HSE06 gives Sn substituting for In, with H added, near the a-HfO2/a-In2O3 interface (6.6 Å from interface 1 on the amorphous In2O3 side) (remark: one site in one model; not checked against measurements) a passivation reaction energy (negative if exothermic) exchanging atoms with H2 molecules (Fermi level at mid-gap of amorphous In2O3) of -2.70 eV.
ωB97M-V//ωB97X-D3(BJ) gives gaseous Fe(CO)4(NCMe) (name: (acetonitrile)tetracarbonyliron) a change in the cation's energy on relaxing from the neutral's geometry of -0.87 eV.
transition-state theory on HSE06-D3(BJ)//r2SCAN+rVV10 predicts that p-toluidine adsorbed on amorphous SiO2 with 4.1×10¹⁴ OH/cm² (1.45 nm² periodic slab, gas held at 10 Pa) (remark: not checked against measurements; one patch of a glass that a learned potential made; the slab has a lower form) has a log10 of the equilibrium fractional coverage by the intact molecule, ignoring reactions (250 °C) of -2.9.
scalar-relativistic r2SCAN predicts that a pair of neutral K and Tc atoms in vacuum (lowest-energy electronic solution found, interaction potential in units of the bare nucleus–nucleus Coulomb energy) (remark: not checked against measurements; r2SCAN's free Tc atom has a configuration that isn't the lowest in CCSD(T)) has a screening function (1.5 Å apart) of 0.00185, a screening function (1.6 Å apart) of 0.00127, a screening function (1.8 Å apart) of 0.000610, a screening function (2 Å apart) of 0.000331, a screening function (2.2 Å apart) of 0.000144 and a screening function (2.4 Å apart) of 1.62e-05.
scalar-relativistic PBE0 predicts that a pair of neutral Ni and Bi atoms in vacuum (zero of energy at infinitely separated atoms, lowest electronic state obtained) (remark: not checked against measurements; lacks spin-orbit coupling, which matters here) has an interaction energy (1.6 Å apart) of 11.81 eV, an interaction energy (1.8 Å apart) of 3.537 eV, an interaction energy (2 Å apart) of -0.058 eV and an interaction energy (2.2 Å apart) of -1.476 eV.
r2SCAN predicts that B_Ti in a-TiN (site average) (remark: not checked against measurements; a learned potential made the glass) has a substitution energy (against bulk B and bulk Ti) of 2.87 eV.
r2SCAN+rVV10 gives the reaction Si-O + H2O → Si-OH + H-O of one molecule with one Si-O bond in porous organosilicate glass (SiCOH) with two methyl groups to three Si (modelled as Si27C18O45H54) (at one 1.63 Å bond picked as typical, with the attacked Si bonded to 3 O and 1 C, and the leaving O to 2 Si at an angle of 134° to the bond, in the product) (remark: the glass is a bond-switching model) a distance from the attacked Si to the leaving O of 3.54 Å, a distance from the attacked Si to the molecule's O of 1.61 Å, a distance from the molecule's O to the transferred H of 3.05 Å and a distance from the leaving O to the transferred H of 0.97 Å.
scalar-relativistic r2SCAN predicts that a pair of neutral V and I atoms in vacuum (positive sign corresponds to δ+ on I, lowest electronic state obtained) has a dipole moment (0.7 Å apart) of -4.03 D, a dipole moment (0.8 Å apart) of -2.75 D, a dipole moment (0.9 Å apart) of -2.07 D, a dipole moment (1 Å apart) of -1.03 D, a dipole moment (1.1 Å apart) of 0.06 D and a dipole moment (1.2 Å apart) of -0.23 D.
HSEsol gives Y_Hf in hafnium silicate (HfSiO4) in I41/amd, #141 (charge-state-specific ground-state geometry) (remark: not checked against measurements) a relaxation volume (charge 0) of 9.4 Å³.
r2SCAN gives interstitial H in amorphous Ga2O3 (180-atom sample no. 2) (remark: a learned potential made the glass; the activation energy is too high, to judge by measurements) a long-range migration barrier from the deepest site (charge +1) of 1.24 eV.
PBEsol ΔSCF on r2SCAN+rVV10 geometries gives a Hf atom (bonded to 4 Cl, and to 3 N of the surface) of intact adsorbed HfCl4 on AlN(0001), with NH2 on three in four of the top Al atoms and NH3 on the rest (coverage 1.00 per nm²) (remark: not checked against measurements; the slab has an unscreened polarization field; less sure for a transition metal in a compound) a core-level Hf 4f7/2 binding-energy shift (relative to Hf bonded to 4 Cl in gaseous HfCl4) of -3.84 eV.
HSE06 on r2SCAN+rVV10 geometries gives Pca2_1 HfO2:(Y,Gd) with 3.12% Y and 3.12% Gd on the cation sublattice and 1.56% charge-compensating V_O on the O sublattice (zero stress, single Hf30YGdO63 SQS cell, homogeneous polarization switching with polar and spacer layers interchanged) (remark: another path to the same state is lower; 4f levels left out) a calculated band gap (at the transition state) of 5.1 eV.